Computed values

compound  space group  system  method  remark  result
CsSmSiS4  P212121  substitutional Al on the Si site (Al_Si), at the defect's most favorable μ limit  r²SCAN+rVV10 with HSE06 band edges  -  formation energy with Fermi level in mid gap 0.21 eV
C13H10CdFNO5  P-1  (011) surface, ending in O over 2 H, from the bulk band edges  DFT-HSE06  -  electron affinity 2.98 eV
α-quartz SiO2  -  C–vacancy pair moving on the O sublattice, doubly negative  RPA+ on r²SCAN's orbitals  The r2SCAN search in the smaller supercell gave a path whose top lies 0.4 eV above this path's highest saddle in that same cell; In r2SCAN a form with the empty site further from the guest, or the host further rearranged, lies up to 0.8 eV below the lowest compact form; The r2SCAN search in 72 sites also met a path whose top is at only about 4.2 eV; The lowest form's or the saddle's largest moves, in the smaller cell and then in HSE06, add up to over 0.8 Å, so HSE06's value is less sure; this method missed its lab check  migration barrier (along [0 0 1]) 4.38 eV
fibrous red phosphorus (P)  -  interstitial P (P_i)  r²SCAN+rVV10 with HSE06 band edges  -  transition level above valence band (+1/0) 1.10 eV; transition level below conduction band (+1/0) 1.24 eV; transition level above valence band (0/-1) 1.12 eV; transition level below conduction band (0/-1) 1.22 eV